First-principles data

a learned potential (on structures that it relaxed and DFT didn't) run on Mo2Be10C7 (space group R-3m), ion: Be, by: vacancy, directions: 1 finished: vacancy-mediated Be migration barrier (MLIP) = 0.66 eV